Calculated properties

| Formula | Space group | System | Method | Remark | Result |
|---|---|---|---|---|---|
| La2FeAlO6 | Fm-3m | - | WC | not the ground state | D(E) averaged from about 0.2 eV below to about 0.2 eV above EF 0.696 states/eV per atom; spin polarization near EF -22.32 %; largest single-site spin moment (m_max) 2.720 Bohr magnetons |
| Sn4S5Se3 | - | two-dimensional (2D) nanosheet | DFT-LDA | doubtful | E_vac − E_CBM 5.37 eV |
| ZnGa2 | Fm-3m | - | DFT (PBEsol) | - | formation energy per atom 0.03 eV/atom |
| Na6O2BrI | P4/mmm | - | HSE06@PBE | - | calculated bandgap 3.38 eV |
| Ga3Al3As5Sb | Cm | (001) plane strained biaxially by +2%, remaining dimensions unchanged | r2SCAN meta-GGA | - | electron effective mass m* 0.09 m_0 |
| In2GaSb3 | Imm2 | uniaxial [100] strain of +3.6% | HSE06 hybrid DFT | - | calculated direct band gap 0.337 eV |
| Y2CdSe4 | P3m1 | 1.5 GPa | DFT (PBEsol) | - | V/N 31.5 A^3/atom |
| Fe2PtPdNi8 | P2/m | +1% biaxial strain in the (001) plane | PET-OMat-S (machine-learned potential) | - | V/N 12.0 A^3/atom |